Computed values

At the DFT-r2SCAN level, chalcopyrite BeGeP<sub>2</sub> shows a r2SCAN gap without the coupling of 1.14 eV.
At the DFT-r2SCAN level, CaIr<sub>4</sub>Mg in F-43m shows a mean Bader basin volume (Ca) of 11.7 Å³, a mean Bader basin volume (Mg) of 6.1 Å³ and a mean Bader basin volume (Ir) of 21.2 Å³.